Task: estimate the r2SCAN ΔSCF on r2SCAN+rVV10 geometries result for a C atom (bonded to H, 2 C and Co; one of 5 alike) of intact adsorbed CoCp(CO)2 on clean Ru(0001) (adsorption density 0.99 nm⁻²) (remark: not checked against measurements; at best metastable, as a reacted form is lower).
Answer: initial-state part of the C 1s shift (relative to C bonded to H, 2 C and Co in gaseous CoCp(CO)2, after adding the adsorbate-free surface's work function) 0.96 eV

Q: What does r2SCAN ΔSCF on r2SCAN+rVV10 geometries give for a C atom (in a molecule with no bond to the surface; bonded to 3 H and C; one of 3 alike) of intact adsorbed GaEt3 on clean Rh(111) (adsorption density 1.01 nm⁻²) (remark: not checked against measurements; at best metastable, as a reacted form is lower)?
A: The initial-state part of the C 1s shift (relative to C bonded to 3 H and C in gaseous GaEt3, after adding the adsorbate-free surface's work function) is 1.36 eV.

Task: estimate the r2SCAN ΔSCF on r2SCAN+rVV10 geometries result for a C atom (bonded to 3 H and Si; one of 3 alike) of intact adsorbed SiMe3F on bare Mo(110) (coverage 0.89 per nm²) (remark: not checked against measurements; at best metastable, as a reacted form is lower).
Answer: initial-state part of the C 1s shift (relative to C bonded to 3 H and Si in gaseous SiMe3F, after adding the adsorbate-free surface's work function) 1.04 eV

Task: estimate the r2SCAN ΔSCF on r2SCAN+rVV10 geometries result for a C atom (bonded to O and 2 C; one of 2 alike) of intact adsorbed acetylacetone (enol) on Al₂O₃ (amorphous, 7.2 surface OH per nm²) (adsorption density 0.90 nm⁻²) (remark: not checked against measurements; one small patch, and a learned potential made the glass; the surface is metastable, as it has a lower form).
Answer: initial-state part of the C 1s shift (relative to C bonded to O and 2 C in gaseous Hacac, C-O 1.25 Å, C-C 1.43 to 1.50 Å) 1.30 eV

Q: What does r2SCAN ΔSCF on r2SCAN+rVV10 geometries give for a C atom (in C2H3O2; bonded to 2 O and C) of reacted acetic acid (split into C2H3O2 (on In) and H (on O)) on hydroxylated bixbyite In2O3(111), with 3.4 bridging OH per nm² (coverage 0.56 per nm²) (remark: not checked against measurements; other products may be lower)?
A: The initial-state part of the C 1s shift (relative to C bonded to 2 O and C in gaseous AcOH) is -0.20 eV.

Task: estimate the r2SCAN ΔSCF on r2SCAN+rVV10 geometries result for a C atom (in C4F3; bonded to 2 C and F) of reacted hexafluorobutadiene (split into 3 × F (on La) and C4F3 (on La and O)) on pristine hexagonal La₂O₃(0001) (adsorption density 0.83 nm⁻²) (remark: not checked against measurements; other products may be lower).
Answer: initial-state part of the C 1s shift (relative to C bonded to 2 C and F in gaseous C4F6) -0.36 eV

Task: estimate the r2SCAN ΔSCF on r2SCAN+rVV10 geometries result for a C atom (in C4H10O3P; bonded to 2 H, C and P) of reacted BuPO3H2 (split into C4H10O3P (on Ti) and H (on Ti)) on clean TiN(100) (adsorption density 0.56 nm⁻²) (remark: not checked against measurements; other products may be lower).
Answer: initial-state part of the C 1s shift (relative to C bonded to 2 H, C and P in gaseous BuPO3H2, after adding the adsorbate-free surface's work function) -0.86 eV

Task: estimate the r2SCAN ΔSCF on r2SCAN+rVV10 geometries result for a C atom (bonded to H, 2 C and Zr; one of 5 alike) of intact adsorbed ZrCp(NMe2)3 on NiSi(010) (clean surface, Pnma indexing, b = shortest axis) (adsorption density 0.44 nm⁻²) (remark: not checked against measurements; the thin slab distorts; the surface is metastable, as it has a lower form; partly dissociated, with a bond stretched by over 18%).
Answer: initial-state part of the C 1s shift (relative to C bonded to H, 2 C and Zr in gaseous ZrCp(NMe2)3, after adding the adsorbate-free surface's work function) 1.47 eV

Q: What does r2SCAN ΔSCF on r2SCAN+rVV10 geometries give for a C atom (bonded to 2 H and 2 C) of intact adsorbed EtCOOH on uncovered, distorted (100) face of TaN in its cubic phase (adsorption density 0.65 nm⁻²) (remark: not checked against measurements; the thin slab distorts; the surface is metastable, as it has a lower form; the slab is probably too thin, so it may be 0.4 eV off; at best metastable, as a reacted form is lower)?
A: The initial-state part of the C 1s shift (relative to C bonded to 2 H and 2 C in gaseous EtCOOH, after adding the adsorbate-free surface's work function) is 0.04 eV.